- Ba2Ac2Fe4O11 (Cmmm): r2SCAN+U 5p-projected electron count per Ba site in the occupied bands 5.9, mean energy of the filled barium 5p states measured from the valence band edge -11.09 eV, 3d-projected electron count per Fe site in the occupied bands 5.7, mean energy of the filled iron 3d states measured from the valence band edge -5.42 eV, 6d-projected electron count per Ac site in the occupied bands 1.1, mean energy of the filled actinium 6d states measured from the valence band edge -2.79 eV
- hexagonal Zr10Al3Sb3 (P-62m, #189): r2SCAN meta-GGA ε2 at 0.5 eV excluding the intraband (Drude) term 36, ε2 at 0.75 eV excluding the intraband (Drude) term 37, ε2 at 1 eV excluding the intraband (Drude) term 30, ε2 at 1.25 eV excluding the intraband (Drude) term 29, ε2 at 1.5 eV excluding the intraband (Drude) term 25, ε2 at 2 eV excluding the intraband (Drude) term 22
- triclinic Li2PbNpCl8 (P-1, #2): r2SCAN+rVV10 m*_DOS (electrons) 13 m_e, Nc at 300 K 1.2e+21 per cm³, energy separation to the next conduction band of the same spin 0.03 eV, E_CBM(opposite spin) − E_CBM 0.51 eV, effective mass of holes 2.7 m_e, DOS effective mass m*_DOS (holes) 2.2 m_e
- K3GdP2 (Ibam): r2SCAN+rVV10 mean-field transition temperature TMF 7.2 K, Weiss temperature θW 7.2 K, total magnon bandwidth W_mag 1.1 meV
- rhombohedral CsLiGa2H8 (R-3, #148): r2SCAN meta-GGA Li quadrupolar coupling magnitude 0.0099 MHz, highest NQR transition frequency for Li 0.0049 MHz, EFG Vzz (Ga) 1.25 ×10²¹ V/m², electric field gradient asymmetry η at the gallium nucleus 0.00, Ga quadrupolar coupling magnitude 5.18 MHz, highest NQR transition frequency for Ga 2.59 MHz
- monoclinic (NH4)2MgF4 (P2_1/c, #14): r2SCAN+rVV10 CB effective mass mn* within the layers 0.54 m_e, m*_DOS (electrons) 0.55 m_e, Nc at 300 K 1e+19 per cm³, gap to the next-higher conduction band 2.72 eV, effective mass of holes 3.8 m_e, in-plane hole effective mass 2.5 m_e
- orthorhombic Zr2Mn2Sn (Cmmm, #65): r2SCAN meta-GGA EFG Vzz (Zr) -5.54 ×10²¹ V/m², electric field gradient asymmetry η at the zirconium nucleus 0.65, Zr quadrupolar coupling magnitude 23.6 MHz, highest NQR transition frequency for Zr 6.60 MHz, EFG Vzz (Mn) -2.33 ×10²¹ V/m², electric field gradient asymmetry η at the manganese nucleus 0.75
- tetragonal Ca2Zn4GaGe3 (P-4m2, #115): r2SCAN meta-GGA g(EF) 0.18 per eV per atom
- tetragonal RbCuPS4 (I4/mcm, #140): HSE06 hybrid DFT calculated smallest direct band-gap energy Eg,dir 1.95 eV
- LiB2PO6 (C2/c): r2SCAN shifted to the HSE06 gap refractive index extrapolated to infinite wavelength 1.62, electronic dielectric constant 2.63, index of refraction at 589 nm 1.63, long-wavelength birefringence 0.009, refractive-index anisotropy at 589 nm 0.009, reciprocal dispersive power 100
- triclinic C25H32N2O7 (P1, #1): r2SCAN+rVV10 B/G 2.09, P-wave velocity VP 3.44 km/s, transverse sound velocity 1.86 km/s, average acoustic velocity 2.07 km/s, characteristic Debye temperature Θ 300 K, κL,min 0.94 W/m·K
- orthorhombic Mg2ZnSnF8 (Cmmm, #65): r2SCAN meta-GGA m*_DOS (electrons) 0.76 m_e, Nc at 300 K 1.7e+19 per cm³, gap to the next-higher conduction band 1.17 eV, effective mass of holes 1.8 m_e, DOS effective mass m*_DOS (holes) 5.8 m_e, Nv at 300 K 3.5e+20 per cm³
- tetragonal Sc2MgAl (P4/mmm, #123): r2SCAN meta-GGA average net Bader charge per Sc atom 1.17 e, average net Bader charge per Al atom -2.05 e
- tetragonal Pt4AgZn5 (P4/mmm, #123): r2SCAN meta-GGA DOS at EF with SOC 0.22 per eV per atom
- hexagonal YIr3Al2 (P6/mmm, #191): r2SCAN meta-GGA Y 4d projected DOS at the Fermi level (states/eV per Y atom) 0.54, Ir 5d projected DOS at the Fermi level (states/eV per Ir atom) 0.57, Al 3p projected DOS at the Fermi level (states/eV per Al atom) 0.22
- rhombohedral CrGeTe3 (R-3, #148): r2SCAN+rVV10 mean atomic spin moment of chromium including its induced spin density 3 μ_B
- HfCo2Si2 (I4/mmm): r2SCAN meta-GGA 5d-projected electron count per Hf site in the occupied bands 3.1, DOS-weighted average of E − EF over occupied Hf 5d states -3.16 eV, 3d-projected electron count per Co site in the occupied bands 8.0, DOS-weighted average of E − EF over occupied Co 3d states -2.32 eV, 3p-projected electron count per Si site in the occupied bands 3.0, DOS-weighted average of E − EF over occupied Si 3p states -4.42 eV
- tetragonal Gd2TiMoO8 (I-4, #82): r2SCAN meta-GGA mean Bader atomic volume of gadolinium 13.8 Å3, mean Bader atomic volume of titanium 7.7 Å3, mean Bader atomic volume of molybdenum 9.4 Å3, mean Bader atomic volume of oxygen 13.2 Å3
- hexagonal HfCu2Zn (P6_3/mmc, #194): r2SCAN meta-GGA (remark: metallic, and in good metals electrons carry most of the heat) B/G 2.30, P-wave velocity VP 4.65 km/s, transverse sound velocity 2.44 km/s, average acoustic velocity 2.73 km/s, characteristic Debye temperature Θ 331 K, κL,min 0.88 W/m·K
- orthorhombic ZrPdZn2 (Pmmn, #59): r2SCAN meta-GGA volume per atom 15.9 Å3/atom
- orthorhombic MgIr2Zn3 (Cmmm, #65): r2SCAN meta-GGA volume per atom 14.3 Å3/atom
- Ac4N2Te2S (C2/m): r2SCAN+rVV10 EFG Vzz (N) -1.61 ×10²¹ V/m², electric field gradient asymmetry η at the nitrogen nucleus 0.64, N quadrupolar coupling magnitude 0.798 MHz, highest NQR transition frequency for N 0.727 MHz, EFG Vzz (Te) -2.12 ×10²¹ V/m², electric field gradient asymmetry η at the tellurium nucleus 0.55
- tetragonal Fe4Ir (I4/m, #87): r2SCAN meta-GGA DOS at EF with SOC 0.47 per eV per atom, binding energy per atom relative to free atoms (SOC included) 5.10 eV/atom
- monoclinic CeGaTe2 (P2_1/m, #11): r2SCAN+rVV10 EFG Vzz (Ga) -9.87 ×10²¹ V/m², electric field gradient asymmetry η at the gallium nucleus 0.34, Ga quadrupolar coupling magnitude 40.8 MHz, highest NQR transition frequency for Ga 20.8 MHz
- orthorhombic La2Cu2In (Cmmm, #65): r2SCAN meta-GGA ε2 at 3 eV excluding the intraband (Drude) term 9.8, ε2 at 5 eV excluding the intraband (Drude) term 6.2
- KRaUO4 (I4mm): HSE06 hybrid DFT calculated smallest direct band-gap energy Eg,dir 3.72 eV
- tetragonal Be2GeSiN4 (I-4, #82): r2SCAN with spin–orbit coupling Eg (r2SCAN+SOC) 4.03 eV
- orthorhombic BeSnN2 (Pna2_1, #33): r2SCAN with spin–orbit coupling Eg (r2SCAN+SOC) 1.80 eV
- monoclinic CsGeVI6 (C2, #5): r2SCAN+U+rVV10 magnetic moment on the vanadium atom 2.05 μ_B
- Sc6PSe5 (C2/m): r2SCAN meta-GGA g(EF) 0.48 per eV per atom
- hexagonal ZrRh2 (P6_3/mmc, #194): r2SCAN meta-GGA (ρλ)_max (worst transport axis) 23.5 ×10⁻¹⁶ Ω m²
- Sc2MnRh5B2 (P4/mbm): r2SCAN meta-GGA reflectance (λ = 450 nm) 44 %, reflectance (λ = 550 nm) 51 %, reflectance (λ = 633 nm) 56 %, reflectance (λ = 650 nm) 56 %